## MoPt$_4$Cu intermetallic in No. 12
r2SCAN results
ε$_1$ at 633 nm: -9.6
imaginary part of the dielectric function at 633 nm: 38

## C15H18O5 in P21
HSE06 results
calculated lowest direct bandgap: 3.70 eV
calculated energy gap including spin-orbit interaction: 3.67 eV